{"compound": "Al(MeCp)(CH3) adsorbed on Al-terminated D023-ZrAl3(110)", "method": "rev-vdW-DF2", "remark": "some starts fell apart, so it may be short-lived", "shortest Al(adsorbate)–Al(surface) bond length [Å]": 2.80, "minimum adsorbate–surface Al–Zr distance [Å]": 2.88, "minimum adsorbate–surface C–Al distance [Å]": 2.30, "maximum Al-C bond length within the adsorbate [Å]": 2.52, "longest carbon-carbon bond length in the adsorbate [Å]": 1.49}